Computed values

Compound  Theory  Nearest-neighbour C_ads–Ir_surf distance [Å]  Nearest-neighbour O_ads–Ir_surf distance [Å]  Maximum C-C bond length within the adsorbate [Å]  r(C–O) within the adsorbate [Å]
CH₃CH₂C(O)CHCHCHCH/Ir(111) adsorption system  rev-vdW-DF2  2.00  2.12  1.52  1.27